Compound, Symmetry, System, Functional, Remark, Calculated bandgap [eV], experiment
Bi2AlFeO6, No. 38, -, GGA-PBE, doubtful, 1.02, -
MgTiO3, No. 140, at 6 GPa, DFT-LDA, -, 2.07, MgTiO3 (R-3) at ambient pressure: band gap = 3.7 eV (298 K)
Nb2Cr2CN, P4mm, -2.25% biaxial strain in the (001) plane, LDA (VWN), -, 0.00, -
Bi3AsSe3, No. 160, -, GW (G0W0@PBE), -, 1.70, -